Computed values

1. NaNiTiO4 (P21/m): DFT-r2SCAN bulk modulus 83 GPa